With r2SCAN, we obtain for SmNi₄Si (samarium nickel silicide) (Cmmm) a plasma frequency along the a axis of 3.8 eV, a Drude plasma frequency along b of 5.0 eV and a ħω_p,c of 4.3 eV.
With r2SCAN, we obtain for Sc₃GeS₂ (Immm) a plasma frequency along the a axis of 4.0 eV, a Drude plasma frequency along b of 4.4 eV and a ħω_p,c of 4.0 eV.
Calculations on half-Heusler ZrRuSb with r2SCAN yield a Drude plasma frequency of 4.1 eV, a root mean square electron velocity on the Fermi surface of 0.33 ×10⁶ m/s, an Allen–Dynes logarithmically averaged phonon energy of 15 meV, a ħω̄_2 of 17 meV, an Eliashberg function moment 2∫ω α²F(ω) dω of 240 meV² and a phonon energy at which the cumulative electron-phonon coupling λ(ω) reaches half its total of 17 meV.
Calculations on Hf₂Ni intermetallic (I4/mcm) with PBEsol + SOC yield a plasma frequency along the a axis of 1.5 eV and a ħω_p,c of 1.8 eV.
With PBEsol + SOC, we obtain for Ti3W (Cmcm) a Drude plasma frequency of 3.6 eV, a root mean square electron velocity on the Fermi surface of 0.23 ×10⁶ m/s, a sum of the spin-up and spin-down DOS at the Fermi energy of 1.59 per eV per atom, an electron-phonon coupling parameter λep of 1.50, a transport e-ph coupling strength (λtr) of 1.39 and a λtr-weighted median phonon energy of 13 meV.
With r2SCAN, we obtain for Sc₅Bi₄Se (scandium bismuth selenide) (I4/mmm) a plasma frequency along the a axis of 2.9 eV and a ħω_p,c of 1.8 eV.
Calculations on YHg₃ intermetallic (P6₃/mmc) with PBEsol + SOC yield a Drude plasma frequency of 4.8 eV, a root mean square electron velocity on the Fermi surface of 0.63 ×10⁶ m/s, an Allen–Dynes logarithmically averaged phonon energy of 6.7 meV, a ħω̄_2 of 8.9 meV, an Eliashberg function moment 2∫ω α²F(ω) dω of 48 meV² and a phonon energy at which the cumulative electron-phonon coupling λ(ω) reaches half its total of 6.4 meV.
With r2SCAN, we obtain for Sc₈InS₄ (scandium indium sulfide) (I4/m) a Drude plasma frequency of 2.0 eV, a root mean square electron velocity on the Fermi surface of 0.31 ×10⁶ m/s, a sum of the spin-up and spin-down DOS at the Fermi energy of 0.33 per eV per atom, an electron-phonon coupling parameter λep of 0.17, a transport e-ph coupling strength (λtr) of 0.18 and a λtr-weighted median phonon energy of 17 meV.
Calculations on Ca₂Ni₁₂P₇ (calcium nickel phosphide) (P6̄) with r2SCAN yield a Drude plasma frequency of 2.5 eV, a root mean square electron velocity on the Fermi surface of 0.21 ×10⁶ m/s, an Allen–Dynes logarithmically averaged phonon energy of 17 meV, a ħω̄_2 of 24 meV, an Eliashberg function moment 2∫ω α²F(ω) dω of 280 meV² and a phonon energy at which the cumulative electron-phonon coupling λ(ω) reaches half its total of 17 meV.
With PBEsol + SOC, we obtain for HfPtAl (P-62m) a plasma frequency along the a axis of 1.4 eV and a ħω_p,c of 4.7 eV.
With PBEsol + SOC, we obtain for B2 MgAu a Drude plasma frequency of 8.6 eV, a root mean square electron velocity on the Fermi surface of 1.31 ×10⁶ m/s, a sum of the spin-up and spin-down DOS at the Fermi energy of 0.28 per eV per atom, an electron-phonon coupling parameter λep of 0.43, a transport e-ph coupling strength (λtr) of 0.48 and a λtr-weighted median phonon energy of 6.2 meV.
With PBEsol + SOC, we obtain for NiAs-type PtSn (P6₃/mmc) a Drude plasma frequency of 7.0 eV, a root mean square electron velocity on the Fermi surface of 1.01 ×10⁶ m/s, an Allen–Dynes logarithmically averaged phonon energy of 9.9 meV, a ħω̄_2 of 12 meV, an Eliashberg function moment 2∫ω α²F(ω) dω of 54 meV² and a phonon energy at which the cumulative electron-phonon coupling λ(ω) reaches half its total of 8.6 meV.
Calculations on YHf₂N₃ (yttrium hafnium nitride) (P3̄m1) with PBEsol + SOC yield a Drude plasma frequency of 6.8 eV, a root mean square electron velocity on the Fermi surface of 0.93 ×10⁶ m/s, a sum of the spin-up and spin-down DOS at the Fermi energy of 0.25 per eV per atom, an electron-phonon coupling parameter λep of 0.53, a transport e-ph coupling strength (λtr) of 0.63 and a λtr-weighted median phonon energy of 25 meV.
Calculations on NdPdP (P63/mmc) with r2SCAN yield a plasma frequency along the a axis of 3.2 eV and a ħω_p,c of 1.6 eV.
Calculations on SrIrP (P213) with r2SCAN yield a Drude plasma frequency of 2.6 eV, a root mean square electron velocity on the Fermi surface of 0.51 ×10⁶ m/s, an Allen–Dynes logarithmically averaged phonon energy of 18 meV, a ħω̄_2 of 26 meV, an Eliashberg function moment 2∫ω α²F(ω) dω of 170 meV² and a phonon energy at which the cumulative electron-phonon coupling λ(ω) reaches half its total of 17 meV.
Calculations on BaZnGa₆ intermetallic (P4/mmm) with r2SCAN yield a Drude plasma frequency of 5.3 eV, a root mean square electron velocity on the Fermi surface of 0.96 ×10⁶ m/s, a sum of the spin-up and spin-down DOS at the Fermi energy of 0.24 per eV per atom, an electron-phonon coupling parameter λep of 0.47, a transport e-ph coupling strength (λtr) of 0.48 and a λtr-weighted median phonon energy of 11 meV.